Computed values

CaCuGa (#62); r2SCAN meta-GGA; electrons per atom (filled shells, Cu 3d): 9.7; band centre from the Fermi level (filled shells, Cu 3d): -3.13 eV; electrons per atom (filled shells, Ga 4s): 1.5; band centre from the Fermi level (filled shells, Ga 4s): -6.17 eV; electrons per atom (filled shells, Ga 4p): 3.0; band centre from the Fermi level (filled shells, Ga 4p): -2.06 eV
BaAlIrO6 (#149); r2SCAN meta-GGA; electron mass (in the ab plane): 3.5 m_e; electron mass (along c): 4.9 m_e